S at the Σ7 (321)[-111] symmetric tilt grain boundary in fcc Rh, substituting on the most compressed Rh site, one solute atom per 0.81 nm² by r²SCAN (remark: this method missed its lab check) => energy change on moving the solute from a substitutional site in bulk Rh to the segregation site -0.16 eV